compound & case & functional & remark & result \\
\hline
freestanding ZrO$_{2}$ membrane with (001) faces and 6 cation layers, derived from the tetragonal P42/nmc polymorph & planes indexed using lattice constants 3.6, 3.6, 5.2 Å, after adsorption of 1 HCl on each face of the 26 Å² cell & r²SCAN+rVV10 & not checked against measurements; the film left that phase as it relaxed, and what it became depends on the search & average Bader charge on the cations of cation plane 1, counting inwards from the surface (mean of the two sides) 2.62 e; average Bader charge on the cations of cation plane 2, counting inwards from the surface (mean of the two sides) 2.67 e; average Bader charge on the cations of cation plane 3, counting inwards from the surface (mean of the two sides) 2.67 e \\
free-standing (010) slab of polar orthorhombic (Pca21) HfO$_{2}$ with 6 cation layers & clean (2×1) slab, [001] polar axis & r²SCAN+rVV10 & not checked against measurements & cation Bader charge averaged over cation layer 1 (layer 1 at the face with the higher vacuum level) 2.57 e; cation Bader charge averaged over cation layer 2 (layer 1 at the face with the higher vacuum level) 2.65 e; cation Bader charge averaged over cation layer 3 (layer 1 at the face with the higher vacuum level) 2.66 e; cation Bader charge averaged over cation layer 4 (layer 1 at the face with the higher vacuum level) 2.66 e; cation Bader charge averaged over cation layer 5 (layer 1 at the face with the higher vacuum level) 2.65 e; cation Bader charge averaged over cation layer 6 (layer 1 at the face with the higher vacuum level) 2.57 e \\
M-phase (P21/c) Hf$_{0.5}$Zr$_{0.5}$O$_{2}$ (001) film with 2 layers of metal ions and vacuum on both sides & alternating Hf/Zr planes, optimized in-plane lattice constants, areas from the as-cut cell, no adsorbates & r²SCAN+rVV10 & not checked against measurements; the film left that phase as it relaxed, and what it became depends on the search & average Bader charge on the cations of cation plane 1, counting inwards from the surface (mean of the two sides) 2.60 e \\